Simulation summary

| formula | space group | measured | functional | remark | result |
|---|---|---|---|---|---|
| Na5TaO5 | C2/c | - | DFT-HSE06 | - | calculated direct gap Eg^dir 4.12 eV; calculated band gap in the presence of spin-orbit coupling 4.12 eV; calculated SOC-corrected minimum direct gap 4.12 eV |
| Nd₂ONBr | P3m1 | - | DFT-HSE06 | 4f levels left out | calculated direct gap Eg^dir 3.46 eV |
| NaLi₂TlCl₆ | R3 | - | DFT-HSE06 | - | calculated direct gap Eg^dir 3.59 eV; calculated band gap in the presence of spin-orbit coupling 3.54 eV; calculated SOC-corrected minimum direct gap 3.57 eV |
| ZnTa₂N₄ | Fd3̄m | - | GW (G₀W₀@r²SCAN) | - | calculated direct gap Eg^dir 1.08 eV; QP weight at the VBM 0.75; QP weight at the CBM 0.78; calculated band gap in the presence of spin-orbit coupling 1.07 eV; calculated SOC-corrected minimum direct gap 1.07 eV |
| Ag₂GeO₄ | Fddd | - | DFT-r2SCAN | - | calculated direct gap Eg^dir 0.23 eV |
| TaN | I4₁md | TaN (ε, hexagonal, P-62m): band gap 0 eV (a metal, no gap) | DFT-HSE06 | - | calculated direct gap Eg^dir 1.42 eV; calculated band gap in the presence of spin-orbit coupling 0.75 eV; calculated SOC-corrected minimum direct gap 0.96 eV |
| PbGa₂O₄ | Ama2 | - | GW (G₀W₀@r²SCAN) | - | calculated direct gap Eg^dir 5.60 eV; QP weight at the VBM 0.78; QP weight at the CBM 0.83; calculated band gap in the presence of spin-orbit coupling 5.40 eV; calculated SOC-corrected minimum direct gap 5.43 eV |
| Ba₂SiSe₃S | P2₁/m | - | DFT-HSE06 | - | calculated direct gap Eg^dir 3.38 eV; calculated band gap in the presence of spin-orbit coupling 3.32 eV |